First-principles data

When a free-standing slab model of the (011) surface of polar orthorhombic Pmn2_1 HfO2 containing 5 cation layers (indexed on a 3.4 × 5.1 × 3.8 Å cell, with 2 H2O taken up on each face per 43 Å² cell, faces named by its polarization as cut) is calculated with r2SCAN+rVV10 (remark: not checked against measurements; the film left that phase as it relaxed, and what it became depends on the search), the excess stress per face along the cell's 6.81 Å edge (positive if tensile) is 4.73 N/m, the excess stress per face perpendicular to the cell's 6.81 Å edge (positive if tensile) is -2.27 N/m and the magnitude of the shear excess stress per face along the cell's 6.81 Å edge is 1.30 N/m.